Simulation summary

When SnTe in P63/mmc (starting from the wurtzite structure) is calculated with AM05 (remark: doubtful: it includes the strain energy of another functional's geometry), the energy relative to the rock-salt phase is 139.4 meV/atom.